Computed values

Calculations on an IrGa3(1 1 1) slab (space group P42/mnm, no. 136) (top layer half a plane of Ga, then Ga) with r2SCAN yield a change in distance of the outermost Ga atoms from the slab midplane on relaxation of -0.76 Å.

With DD-RSH-CAM, we obtain for a Te-site vacancy in RhGeTe (space group Pbca, no. 61) a (2+/+) CTL above the VBM of 0.19 eV and a (2+/+) CTL below the CBM of 0.31 eV.